Crystal	Case	Functional	Remark	Result
amorphous In-Ga oxide (In:Ga = 3:1)	Ga atom (bonded to 5 O at 1.90 to 2.10 Å), defect-free, quenched sample 8	HSE06 on r2SCAN geometries	such values missed their lab check; a learned potential made the glass	⁷¹Ga quadrupolar coupling constant C_Q 18.1 MHz
a-In–Ga–Zn–O with cation ratio In:Ga:Zn = 3:2:1	Ga atom (bonded to 5 O; 2.62 Å from the defect) at an O vacancy (charge +2; the missing O was bonded to 2 In, 1 Ga and 1 Zn; nearest metals In at 2.4 Å, In at 2.5 Å, Ga at 2.6 Å, Zn at 2.9 Å and Zn at 3.0 Å)	r²SCAN	such values missed their lab check; a learned potential made the glass	⁷¹Ga quadrupolar coupling constant C_Q -14.5 MHz; ηQ 0.44
a-In–Ga–Zn–O with cation ratio In:Ga:Zn = 3:1:2	Ga atom (bonded to 4 O; to 5 O without the defect; 1.84 Å from the defect) at an O vacancy (charge 0; the missing O was bonded to 3 In and 1 Ga; nearest metals In at 1.5 Å, Ga at 1.8 Å, In at 2.3 Å, In at 2.4 Å and Zn at 3.0 Å)	HSE06 on r2SCAN geometries	such values missed their lab check; a learned potential made the glass; it may ionize in a larger cell; the sign means little, as η is near 1	⁷¹Ga quadrupolar coupling constant C_Q -13.6 MHz
amorphous In-Ga oxide (In:Ga = 1:2)	Ga atom (bonded to 5 O at 1.84 to 2.00 Å), defect-free, quenched sample 5	HSE06 on r2SCAN geometries	such values missed their lab check; a learned potential made the glass	⁷¹Ga quadrupolar coupling constant C_Q -16.3 MHz
a-In–Ga–Zn–O with cation ratio In:Ga:Zn = 2:3:1	Ga atom (bonded to 4 O; 3.90 Å from the defect) at an O vacancy holding one H (charge -1; as H on metal; the missing O was bonded to 1 In and 2 Ga; nearest metals In at 1.8 Å, Ga at 1.8 Å, Ga at 2.4 Å, Zn at 2.8 Å and In at 2.9 Å)	LAK on r2SCAN geometries	such values missed their lab check; a learned potential made the glass; metals trap two of the electrons, and in HSE06 such forms are almost never as stable as charge +1	⁷¹Ga quadrupolar coupling constant C_Q 7.2 MHz
a-In–Ga–Zn–O with cation ratio In:Ga:Zn = 1:4:1	Ga atom (bonded to 4 O; 3.18 Å from the defect) at an O vacancy (charge 0; the missing O was bonded to 2 Ga and 1 Zn; nearest metals Zn at 1.3 Å, Ga at 1.5 Å, Ga at 2.9 Å, Ga at 3.2 Å and Ga at 3.3 Å)	LAK on r2SCAN geometries	such values missed their lab check; a learned potential made the glass	⁷¹Ga quadrupolar coupling constant C_Q 11.0 MHz
InGaZnO₄ (amorphous, quench rate = 3 K/ps)	Ga atom (with a share of the trapped electrons; neighbours O at 1.86, 1.91 and 1.95 Å; nearest metal Ga at 2.35 Å; 1.95 Å from the defect) at an O vacancy holding one H (charge -1; as H on metal; the missing O was bonded to 3 Ga; nearest metals Ga at 1.7 Å, Ga at 2.0 Å, Ga at 2.2 Å, Ga at 3.0 Å and Zn at 3.3 Å)	HSE06 on r2SCAN geometries	such values missed their lab check; a learned potential made the glass; metals trap two of the electrons, and in HSE06 such forms are almost never as stable as charge +1	⁷¹Ga quadrupolar coupling constant C_Q -36.3 MHz; ηQ 0.35
a-GaZnO (Ga:Zn = 1:2)	Ga atom (bonded to 4 O; 3.89 Å from the defect) at interstitial H (charge -1; as H on metal; nearest metals Ga at 1.6 Å, Zn at 2.9 Å, Zn at 3.1 Å, Ga at 3.2 Å and Zn at 3.4 Å)	HSE06 on r2SCAN geometries	such values missed their lab check; a learned potential made the glass; usually not the lowest form at this charge	⁷¹Ga quadrupolar coupling constant C_Q 21.8 MHz
amorphous Ga-Zn oxide (Ga:Zn = 5:1)	Ga atom (bonded to 5 O; 2.66 Å from the defect) at interstitial H (charge +1; as a hydroxyl; nearest metals Ga at 2.3 Å, Ga at 2.4 Å, Ga at 2.7 Å, Ga at 2.9 Å and Ga at 3.1 Å)	r²SCAN	such values missed their lab check; a learned potential made the glass	⁷¹Ga quadrupolar coupling constant C_Q -22.6 MHz; ηQ 0.12
amorphous In-Ga oxide (In:Ga = 1:1)	Ga atom (bonded to 5 O at 1.89 to 2.15 Å), defect-free, quenched sample 8	r²SCAN	such values missed their lab check; a learned potential made the glass; the sign means little, as η is near 1	⁷¹Ga quadrupolar coupling constant C_Q 15.2 MHz; ηQ 0.91
a-In–Ga–Zn–O with cation ratio In:Ga:Zn = 10:1:1	Ga atom (bonded to 5 O; 3.90 Å from the defect) at an O vacancy with one H 2.7 Å away (charge -1; as H on metal; the missing O was bonded to 3 In; the metals nearest to the vacant site are Ga at 1.6 Å, In at 2.1 Å, In at 2.1 Å, In at 2.2 Å and In at 3.9 Å)	HSE06 on r2SCAN geometries	such values missed their lab check; a learned potential made the glass; it may ionize in a larger cell; metals trap two of the electrons, and in HSE06 such forms are almost never as stable as charge +1	⁷¹Ga quadrupolar coupling constant C_Q -23.6 MHz
amorphous In-Ga-Zn oxide (In:Ga:Zn = 1:3:6)	Ga atom (bonded to 4 O at 1.78 to 1.95 Å), defect-free, quenched sample 6	HSE06 on r2SCAN geometries	such values missed their lab check; a learned potential made the glass	⁷¹Ga quadrupolar coupling constant C_Q -31.2 MHz